Cu2MgSiTe4 in I-4, tetragonal | PET-MAD-S 1.6 (machine-learned potential) | lowest optical phonon at the zone centre (negative if imaginary): 53.22 cm⁻¹
HgOSbSe in C2, monoclinic | GGA-PBEsol (remark: doubtful) | calculated band gap: 0.72 eV
Hf2NbGe in P4/mmm | GGA-PBEsol | elastic constant C13: 96.05 GPa | elastic constant C33: 226.3 GPa | elastic constant C44: 73.30 GPa | Drude plasma energy (mean over directions): 4.279 eV | Drude plasma energy (in the basal plane): 4.536 eV | resistivity times mean free path, ρλ (mean over directions): 11.77 10⁻¹⁶ Ω m²
CaInIrTi in F-43m, cubic | GGA-PBEsol | Poisson's ratio (Hill average): 0.367 | longitudinal speed of sound in a polycrystal: 4.337 km/s | transverse speed of sound in a polycrystal: 1.988 km/s | elastic Debye temperature: 255.2 K
Al2BiLaO6 in R3, rhombohedral | r²SCAN | static permittivity: 54.8
BaCaSb in P4/nmm, tetragonal | PET-OMat-S (machine-learned potential) | volume: 38.0 Å³ per atom
Bi2SnZn in I-42d, tetragonal, ε_[001] = -0.75%, uniaxial | PET-OMat-S (machine-learned potential) | lowest optical phonon at the zone centre (negative if imaginary): 32.17 cm⁻¹
RhSn in P63/mmc, hexagonal | optB88-vdW | calculated band gap: 0.00 eV
Cu2STe in I-42d | PET-MAD-S 1.6 (machine-learned potential) | volume: 20.8 Å³ per atom
BaCaPb2Zn2 in P-3m1, trigonal | HSEsol | volume: 27.7 Å³ per atom
Ga9NAs8 in P31m, +1.6% biaxial strain in the (10-10) plane | r²SCAN+rVV10 | energy relative to the unstrained cell: 5.483 meV/atom | mean in-plane stress, positive in tension: 2.637 GPa
GaLa2Zn in Pmm2, orthorhombic | HSE06 | energy of formation: -0.49 eV per atom
Ca2Cl3I in Cm, monoclinic | HSE06 (remark: doubtful: it includes the strain energy of another functional's geometry) | energy of formation: -2.35 eV per atom
O6STe in R-3, rhombohedral | PET-MAD-S 1.6 (machine-learned potential) | volume: 9.5 Å³ per atom
O7Sb2Sr2 weberite, biaxially strained by -0.8% in the (001) plane | RS-DDH | calculated band gap: 4.37 eV [expt.: unstrained O7Sb2Sr2 (Imma): band gap = 3.86 eV]
Fr2MoOI5 in I4mm | HISS (remark: not the ground state) | net moment: 0.11 μB per atom
As2Li3Sc in P-3m1, trigonal | PET-OMat-S (machine-learned potential) | bulk modulus: 56 GPa
Rb2ClBr in P4/mmm | LDA | volume: 34.9 Å³ per atom
L12 PtFe3 in Pm-3m | EAM (force field) | highest zone-centre vibration of the computed cell: 262.2 cm⁻¹
Al3Co4Ge in P4/mmm, tetragonal, biaxially strained by -3% in the (001) plane | HISS (remark: doubtful: the cells may be in different spin or electronic states, so their differences needn't come from the stated change) | net moment: 0.22 μB per atom
As2Ba3O8 in R-3m, rhombohedral | r²SCAN | lowest optical phonon at the zone centre (negative if imaginary): 49.65 cm⁻¹ | mean lattice thermal conductivity at 300 K: 1.573 W/(m K) | lattice thermal conductivity across the c axis at 300 K: 1.406 W/(m K) | lattice thermal conductivity along the c axis at 300 K: 1.906 W/(m K) | mean lattice thermal conductivity at 300 K with a single isotope of each element: 1.575 W/(m K)
B2 ZnZr | MACE-MPA-0 (machine-learned potential) | energy of formation: -0.28 eV per atom
HfNb8 in I4/mmm, tetragonal | GGA-PBEsol | density of states within about 0.2 eV of the Fermi level: 1.469 states/eV per atom
S3Se2Te3Zr4 in P3m1, trigonal, same cell size and shape as Mo4S3Se2Te3 | HSE06 | calculated band gap: 0.00 eV